Calculated properties

When ErCoSn (space group Pnma) is calculated with DFT (r2SCAN), the 11 component of the elastic stiffness tensor in Voigt notation is 131 GPa, the 12 component of the elastic stiffness tensor in Voigt notation is 44.7 GPa, the 13 component of the elastic stiffness tensor in Voigt notation is 49.8 GPa, the 22 component of the elastic stiffness tensor in Voigt notation is 174 GPa, the 23 component of the elastic stiffness tensor in Voigt notation is 56.8 GPa and the 33 component of the elastic stiffness tensor in Voigt notation is 121 GPa.

We ran r2SCAN+U on orthorhombic MnO4U (space group Imma) and found that its elastic shear modulus is 54.0 GPa, its Young's modulus is 135 GPa, its Poisson's ratio is 0.25, its volumetric mass density is 7.57 g/cm3, its B is 87.8 GPa and its universal anisotropic index is 2.4. In experiments on it, the density is 7.54 g/cm³ (X-ray density).

We ran DFT (r2SCAN) on CuNiAsS2 (space group Cmc21) and found that its net spin moment is 0.0 μB per atom.

When monoclinic Br6CrGd (space group C2) is calculated with r2SCAN+U+rVV10, the average spin moment per Gd atom including induced moments is 7 Bohr magnetons and the average spin moment per Cr atom including induced moments is 3 Bohr magnetons.

When hexagonal Au2IrZn3Zr3 (space group P-62m) is calculated with DFT (r2SCAN), the interband part of Im ε(ω) at a photon energy of 3 eV is 16 and the interband part of Im ε(ω) at a photon energy of 5 eV is 8.9.

When 2H-Te2W is calculated with r2SCAN+rVV10, the electron effective mass is 0.46 m_e.

When orthorhombic BaS4Sc2 (space group Pnma) is calculated with DFT (r2SCAN), the electron effective mass is 0.62 m_e.

We ran DFT (r2SCAN) on orthorhombic Fe3Ir2Ni3 (space group Immm) and found that its average volume per atom is 12 Å^3/atom.

When Sc8Si3Te4Se (space group R-3m) is calculated with DFT (r2SCAN), the Sc 3d partial density of states at the Fermi level per eV per Sc atom is 0.55, the Si 3p partial density of states at the Fermi level per eV per Si atom is 0.068, the Te 5s partial density of states at the Fermi level per eV per Te atom is 0.001, the Te 5p partial density of states at the Fermi level per eV per Te atom is 0.059 and the Se 4p partial density of states at the Fermi level per eV per Se atom is 0.031.

We ran DFT (r2SCAN) on tetragonal AlCr4Mn (space group P4/mmm) and found that its free-carrier plasma energy without interband screening is 2.62 eV, its minimum unscreened plasma energy over polarizations is 2.40 eV, its lowest plasmon energy is 16.10 eV, its solar absorptance αs (opaque) is 50 %, its fraction of daylight transmitted by a 10-nm-thick film is 23 % and its energy width ΔE of the hyperbolic window is 0.00 eV.

We ran DFT (r2SCAN) on orthorhombic PRe2 (space group Pnma) and found that its Re 5d partial density of states at the Fermi level per eV per Re atom is 0.55 and its P 3p partial density of states at the Fermi level per eV per P atom is 0.079.

When triclinic C8H26O4Pt2 (space group P-1) is calculated with r2SCAN+rVV10, the calculated Eg^dir (with SOC) is 3.37 eV.

We ran r2SCAN + SOC on α-HfSe3Sr and found that its valence-band spin splitting Δv is 0.00 meV, its linear-in-k valence-band spin-splitting parameter is 0.00 eV Å, its magnitude of the conduction-band spin splitting is 0.00 meV and its spin-splitting strength α in the conduction band is 0.00 eV Å.

When tetragonal Al8Cu4U (space group I4/mmm) is calculated with DFT (r2SCAN), the Fermi-level density of states is 0.26 per eV per atom.

When monoclinic CaF8Y2 (space group Cm) is calculated with DFT (r2SCAN), the B/G ratio is 2.00, the longitudinal elastic wave velocity (vl) is 5.49 km s⁻¹, the transverse elastic wave velocity vt is 3.00 km s⁻¹, the average sound velocity is 3.35 km s⁻¹, the Debye temperature θD is 426 K and the minimum lattice thermal conductivity is 1.2 W/m-K.

We ran DFT (r2SCAN) on orthorhombic Nb2Pt3S8 (space group Pbam) and found that its Eg (r2SCAN, no SOC) is 0.61 eV.